Calculated properties

DFT-HSE06 gives substitutional Cd on the Ga site (CdGa) (site 6 of 6) in monoclinic Ga$_{3}$PAsSb (Pm, #6) (1 in 12) (remark: doubtful: it includes the strain energy of another functional's geometry) a substitution energy of 1.1 eV.
r2SCAN+rVV10 gives substitutional Hg on the Ga site (HgGa) in rhombohedral GaS (R$\bar{3}$m, #166) (1 in 14) (remark: doubtful: it includes the strain energy of another functional's geometry) a substitution energy of 1.9 eV.
DFT (LDA) predicts that substitutional W on the Ta site (WTa) in tetragonal Ta$_{2}$Co (I4/mcm, #140) (1 in 16) (remark: doubtful: it includes the strain energy of another functional's geometry) has a substitution energy of 0.3 eV.
DFT-PBEsol predicts that substitutional Zn on the Al site (ZnAl) (site 2 of 3) in monoclinic In$_{2}$Al$_{3}$P$_{5}$ (Cm, #8) (1 in 9) has a substitution energy of 1.4 eV.
optB88-vdW gives substitutional Zn on the Pt site (ZnPt) in cubic PtAg$_{3}$ (Pm$\bar{3}$m, #221) (1 in 8) (remark: doubtful: it includes the strain energy of another functional's geometry) a substitution energy of -0.2 eV.
r2SCAN+rVV10 predicts that substitutional Al on the Mo site (AlMo) in monoclinic MoAs$_{2}$ (C2/m, #12) (1 in 12) has a substitution energy of 1.5 eV.
vdW-DF2 predicts that substitutional Cd on the In site (CdIn) in cubic Cu$_{2}$In (Fd$\bar{3}$m, #227) (1 in 8) (remark: doubtful: it includes the strain energy of another functional's geometry) has a substitution energy of 0.0 eV.
PET-OMAD-S (machine-learned potential) gives substitutional Bi on the Te site (BiTe) (site 2 of 3) in trigonal Hf$_{2}$NbS$_{3}$Te$_{3}$ (P3m1, #156) (1 in 12) (remark: doubtful: it includes the strain energy of another functional's geometry) a substitution energy of 1.2 eV.